{"compound": "YCl2(H2O)6⁺ (aq)", "system": "snub disphenoid, spin singlet", "method": "B3LYP-D4/C-PCM with 12 explicit outer waters", "Y–Cl bond length (avg.) [angstrom]": 2.851, "average Y–OH₂ bond length [angstrom]": 2.409, "number of H-bonds donated to outer-shell waters": 10, "number of H-bonds accepted by the solute from the outer waters": 7}